ordered Ge<sub>0.75</sub>Si<sub>0.25</sub> [P-4m2]; PET-OMat-S (machine-learned potential) (remark: without LO-TO splitting); highest Γ-point phonon frequency 382 cm-1
wurtzite aluminum antimonide, +1% (11-20) biaxial strain; AM05; average electron effective mass 0.15 m₀ [expt.: unstrained AlSb (F-43m): electron mass = 0.3 m_e (optical)]
BiSbTe<sub>3</sub> [Cm]; PBE+D3(BJ); lattice parameter a 15.37 Å; b-axis length 4.278 Å; lattice parameter c 9.685 Å; density ρ 7.462 g/cm³; mean nearest-neighbor separation 2.943 Å; β (conventional cell) 94.12 degrees
ordered Ge<sub>0.25</sub>Si<sub>0.75</sub>O<sub>2</sub> [P-4]; DFT (PBEsol); volume 15.3 A^3/atom